Simulation summary

formula; symmetry; functional; result
CoSn₂V₃(PO₄)₆; P1; r2SCAN+U; magnetisation 0.15 T
NiMnV₄O₁₂; C2; r2SCAN+U; "nearest neighbours (V–O) 1.64 Å; nearest neighbours (Ni–O) 2.03 Å; nearest neighbours (Mn–O) 2.07 Å"
Cs3YF6; P21/c; r²SCAN; "mean Bader charge (Cs) 0.92 e; mean Bader charge (Y) 2.36 e; mean Bader charge (F) -0.85 e"
Y₄ZnIn; P4/mmm; r²SCAN; "plasma frequency 2.64 eV; rms Fermi velocity 3.58 ×10⁵ m/s; resistivity times mean free path 27.0 ×10⁻¹⁶ Ω m²; lowest plasma frequency 1.09 eV; highest plasma frequency 3.14 eV; resistivity times mean free path along best axis 19.2 ×10⁻¹⁶ Ω m²"
WIr₂; Cmcm; r²SCAN; formation energy -0.3 eV/atom
La3YSb2; Ibam; r2SCAN+rVV10; site moments (Y) -0.06 μB
Rb₆H₄S; Cmcm; r2SCAN+rVV10; "electron mass (along a) 1.2 m_e; electron mass (along c) 1.2 m_e; electron mass (along b) 3.3 m_e"
Ca₆MgAl; I4/mmm; r²SCAN; "interband ε2 (0.5 eV) 64; interband ε2 (0.75 eV) 33; interband ε2 (1 eV) 26; interband ε2 (1.25 eV) 21; interband ε2 (1.5 eV) 9.5; interband ε2 (2 eV) 4.7"
Zr₂MoPd; P4/mmm; r²SCAN; "electrons per atom (filled shells, Zr 4d) 2.9; band centre from the Fermi level (filled shells, Zr 4d) -2.02 eV; electrons per atom (filled shells, Mo 4d) 5.5; band centre from the Fermi level (filled shells, Mo 4d) -1.41 eV; electrons per atom (filled shells, Pd 4d) 9.1; band centre from the Fermi level (filled shells, Pd 4d) -3.95 eV"
Y₅Zr₃; Cmmm; r²SCAN; "mean Bader charge (Y) 0.78 e; mean Bader charge (Zr) -1.30 e"
Ti₁₀CrBi₄Sb; I422; r²SCAN; formation energy -0.2 eV/atom
BaAgAuSiTe4; C2; r2SCAN+rVV10 shifted to the HSE06 gap; "refractive index at 589 nm (along b) 3.35; refractive index at 589 nm (at 66° from c) 3.66; refractive index at 589 nm (at 24° from a) 3.83"
Zr₂PdPt; Amm2; r²SCAN; "colour CIELAB (L*) 77; colour CIELAB (a*) 1; colour CIELAB (b*) 6; colour CIELAB (C*) 6"
TlAg₂AsCl₆; R3; r2SCAN+rVV10; "mean Bader charge (Tl) 0.77 e; mean Bader charge (Ag) 0.62 e; mean Bader charge (As) 1.36 e; mean Bader charge (Cl) -0.56 e"
Zr₂PdCu₃Al₂; P3m1; r²SCAN; "colour CIELAB (L*) 75; colour CIELAB (a*) -2; colour CIELAB (b*) 1; colour CIELAB (C*) 2"
MgMn₂Pt₉; P4/mmm; r²SCAN; "nearest neighbours (Mn–Pt) 2.76 Å; nearest neighbours (Pt–Pt) 2.76 Å; nearest neighbours (Mg–Pt) 2.77 Å"
Ce₃PuO₄Cl₄; P4mm; r2SCAN+U; site moments (Pu) 4.39 μB
Ni₃CoF₈; C222; r2SCAN+U shifted to the HSE06 gap; "onset of direct absorption at 1 per μm 5.20 eV; computed onset above band gap 0.19 eV; onset of direct absorption at 10 per μm 6.62 eV; direct absorption at 589 nm 0.00 per μm; efficiency of an ideal solar cell 0.5 μm thick by direct absorption 0.0 %"
NiP2O6; C2/c; r2SCAN+U shifted to the HSE06 gap; "onset of direct absorption at 1 per μm 6.06 eV; computed onset above band gap 0.09 eV; onset of direct absorption at 10 per μm 6.66 eV; direct absorption at 589 nm 0.00 per μm; efficiency of an ideal solar cell 0.5 μm thick by direct absorption 0.0 %"
CuNb₄S₈; P6₃/mmc; r²SCAN; "electrons per atom (filled shells, Cu 3d) 9.6; band centre from the Fermi level (filled shells, Cu 3d) -2.40 eV; electrons per atom (filled shells, Nb 4d) 4.1; electrons per atom (filled shells, S 3p) 4.4; band centre from the Fermi level (filled shells, S 3p) -3.50 eV"
ScMg₂HfPd₄; R-3m; r²SCAN; "plasma frequency 5.99 eV; rms Fermi velocity 6.40 ×10⁵ m/s; resistivity times mean free path 9.20 ×10⁻¹⁶ Ω m²; lowest plasma frequency 5.97 eV; highest plasma frequency 6.03 eV; resistivity times mean free path along best axis 9.08 ×10⁻¹⁶ Ω m²"
YRhBi2; I4/mmm; r2SCAN+rVV10; "interband ε2 (3 eV) 12; interband ε2 (5 eV) 7.0"
Fe5Ni5Ir2; C2/m; r²SCAN; computed band gap 0.0 eV
C₄H₁₀CaN₂O₁₀; C2/c; r2SCAN+rVV10; distance to the next valence band 0.00 eV